Simulation summary

* ScGa2F9 in P-3m1: HSE06 hybrid DFT (remark: doubtful: it includes the strain energy of another functional's geometry) energy of mixing from ScF3 and GaF3 in the Pm-3m structure -6.738 meV/atom